Compound; Symmetry; Case; Theory; Remark; Result
NbSiO4; I41/amd; (100) surface; r²SCAN; -; surface energy 0.8 J/m2
MgHg2Se3; Imm2; -; r²SCAN; -; "density 6.46 g/cm³; energy above competing phases 17 meV/atom; cohesive energy 2.35 eV/atom"
BeCdS₂; Pna2₁; -; BSE on r2SCAN; -; "linear dichroism of the Be K edge 1.60 Mb; depth of the Be K edge's first peak under the conduction band by the Bethe-Salpeter equation 0.0 eV"
Ca₃Cr₂LaO₁₂Ti₂; P1; -; r2SCAN+U with independent particles and r2SCAN+U's gap, where absorption reaches 1 per μm; by direct transitions alone, 0.05 eV above the indirect gap; photon energy at which absorption reaches 1 per μm 0.28 eV